{"compound": "splitting of chemisorbed Al(C2H5)F into adsorbed Al(C2H5) and a fluorine adatom on Al-terminated Al3Ta(110)", "method": "harmonic transition-state theory on r²SCAN+rVV10//rev-vdW-DF2", "remark": "the same calculation in rev-vdW-DF2 missed its lab check on barriers", "log₁₀ of the forward rate constant k_f (s⁻¹) at 200 °C": 5.5, "log₁₀ of the forward rate constant k_f (s⁻¹) at 300 °C": 7.0, "log₁₀ of the forward rate constant k_f (s⁻¹) at 400 °C": 8.1}
{"compound": "bare α-Al2O3 (0001) substrate", "system": "C atom (bonded to 3 F and C) of intact adsorbed CF3COOH, surface coverage 0.73 nm⁻²", "method": "HSE06 ΔSCF on r²SCAN+rVV10 geometries", "remark": "its lab check passed, but had no case like this; at best metastable, as a reacted form is lower; a bond of the surface opens; less sure, as electrons probably drifted into a level that the hole pulls down", "C 1s BE (vs. E_vac of the adsorbate-free surface, one-point calibration to experiment) [eV]": 297.91}
{"compound": "gaseous ZrCp(NH2)", "system": "name: amido(cyclopentadienyl)zirconium", "method": "B2GP-PLYP-D3(BJ)//ωB97X-D3(BJ)", "remark": "not checked against measurements; a ground state's spin is unsure; spin-contaminated", "adiabatic electron affinity E_ea [eV]": 0.22, "vertical detachment energy of the anion [eV]": 0.21}
{"compound": "reaction Ir(cod)* → Ir* + cod* on Si-terminated IrSi(011) (axes b < a < c)", "system": "cod: 1,5-cyclooctadiene", "method": "RPBE//rev-vdW-DF2", "remark": "only an estimate, as no saddle converged", "activation energy from the adsorbed reactant [eV]": 2.24}